rutile GeO2 (space group P42/mnm), Ta on Ge's site, charge +1; r2SCAN; Bader charge of O (mean over 6 atoms 2.0 Å from the defect's centre) -1.26 e; Bader charge of Ge (mean over 2 atoms 2.9 Å from the defect's centre) 2.59 e; Bader charge of O (mean over 4 atoms 3.3 Å from the defect's centre) -1.29 e; Bader charge of O (mean over 3 atoms 3.4 Å from the defect's centre) -1.29 e